Task: estimate the r2SCAN meta-GGA result for trigonal KLuMg6S4Se4 [P-3m1, #164] (temperature: 300).
Answer: lattice thermal conductivity in its best direction at 300 K by the Boltzmann equation in r2SCAN 10.56 W/(m K), mean lattice thermal conductivity with one isotope of each element at 300 K by the Boltzmann equation in r2SCAN 8.04 W/(m K), share of the heat-carrying phonons' scattering that is by four-phonon collisions at 300 K by the Boltzmann equation in r2SCAN 12.0 %, free path beyond which half of the heat is carried at 300 K by the Boltzmann equation in r2SCAN 31.7 nm, lattice thermal conductivity along a at 300 K by the Boltzmann equation in r2SCAN 10.56 W/(m K) and lattice thermal conductivity along b at 300 K by the Boltzmann equation in r2SCAN 10.56 W/(m K)

Task: estimate the r2SCAN meta-GGA result for orthorhombic Be6O8Si [Pnma, #62].
Answer: lattice thermal conductivity in its best direction at 300 K by the Boltzmann equation in r2SCAN 106.99 W/(m K)